Computed values

amorphous SiO<sub>2</sub> with a surface OH density of 4.1 nm⁻², band of the Si-O stretch of O bonded to Mo and Si (mixed with the symmetric Mo-O stretch of O bonded to Mo and Si; the higher in wavenumber of 2 such; one mode per cell) at the reacting site before the step O-H* + (O)2MoCl3* → (O)3MoCl2* + HCl (earlier: MoCl5 binds at O-H and loses Cl as HCl, then the grafted group loses Cl as HCl to another O-H), supercell cross-section 1.5 nm² by GGA-PBEsol (remark: not checked against measurements; one small patch, and a learned potential made the glass) => surface-normal component of the infrared intensity per cell 150 km/mol
Si(001)-2×1 with adsorbed H on all spectator sites, band of the Ge-B stretch of BH2 bonded to Ge and Si (mixed with the Si-B stretch of BH2 bonded to Ge and Si; one mode per cell) at the reacting site after the step B2H6(g) → BH3* + BH3(g) (at the two atoms of one dimer (bare Si and bare Ge)), supercell cross-section 2.4 nm² by GGA-PBEsol (remark: not checked against measurements; the product may have lower forms; rough, from few k-points) => infrared intensity per cell, sum of the two in-plane polarizations 0.7 km/mol
β-Si3N4(0001) with 6.0 NH2 and 6.0 NH per nm², band of the antisymmetric Si-N stretch of NH bonded to two Si (one mode per cell) at the reacting site before the step N-H* + HfCl4 → N-HfCl3* + HCl, 1.5 nm² cell by GGA-PBEsol (remark: not checked against measurements; less sure, as it couples to atoms that were held) => surface-normal component of the infrared intensity per cell 1.9 km/mol